Computed values

| Crystal | Symmetry | Case | Method | Remark | Ionization potential (IP) [eV] |
|---|---|---|---|---|---|
| monoclinic CsCo3O6 (100) | C2/m, #12 | 9.4 Å thick | HSE06 | - | 6.92 |
| PbMn2Br6 | - | nanosheet | PBEsol | - | 5.94 |
| orthorhombic Cd3ZnTe4 (110) | Pmc2_1, #26 | 8.6 Å thick | SOGGA | - | 5.26 |
| tetragonal Sr5SSe4 (100) | I4/mmm, #139 | 4.4 Å thick | rMS-RPBEl | - | 4.48 |
| Mg2AgAlSe4 | I-42m | (100) surface, 5.9 Å film | PBEsol | - | 5.77 |
| SrVO3 | P21/m | (010) surface, 5.9 Å film | HSE06 | - | 4.66 |
| Sb4STe5 | - | neutral Te vacancy (site 5 of 5) in a sheet, 20-atom cell | r2SCAN | doubtful | 4.90 |
| MgCuAs | P3m1 | (11-20) surface, 6.2 Å film | LDA | - | 4.92 |
| monoclinic Ba4SbBr5 (110) | C2/m, #12 | 19.0 Å thick | r2SCAN+D3(BJ) | - | 3.98 |
| MgZnSn6O8 | - | nanosheet | PBEsol | doubtful | 3.45 |
| AcPtI | - | Br replacing I (BrI) in a sheet, x_Br = 12.5% | PBEsol | - | 4.74 |
| rhombohedral SnGe3 (11-20) | R3m, #160 | d_slab = 4.2 Å, hydrogen termination | LDA | - | 4.97 |
| orthorhombic NaO (010) | Immm, #71 | 4.8 Å thick | LDA | - | 3.78 |
| monoclinic MoGaO3 (110) | C2/c, #15 | 13.4 Å thick | HISS | not the ground state | 5.82 |
| monoclinic NiV2O6 (001) | C2/c, #15 | 8.0 Å thick | r2SCAN+rVV10 | - | 7.96 |
| monoclinic YFeF6 (100) | C2/m, #12 | 13.1 Å thick | PBEsol | - | 7.96 |
| tetragonal Cs2CuAuCl6 (100) | I4/mmm, #139 | 3.6 Å thick | r2SCAN | - | 5.45 |
| monoclinic CsCaMnCl6 (100) | C2, #5 | 10.4 Å thick | LDA | - | 6.44 |
| rhombohedral HfSnPtSe6 | R3, #146 | nanosheet, number of layers: 1 | r2SCAN+D3(BJ) | - | 6.04 |
| monoclinic Sn4GeS5Se5 | Cm, #8 | nanosheet, N = 2 layers | r2SCAN+rVV10 | doubtful | 6.61 |
| rhombohedral KIrF6 (11-20) | R-3m, #166 | 11.4 Å thick | r2SCAN+rVV10 | - | 7.36 |
| monoclinic Sr2GeNAs (010) | P2_1/m, #11 | 3.9 Å thick | PBEsol | - | 3.61 |
| CoTeBr | C2/m | sheet, 3 layers | rVV10 | - | 5.15 |
| orthorhombic Sr2PdO4 (010) | Pbam, #55 | 9.8 Å thick | PBEsol | - | 3.80 |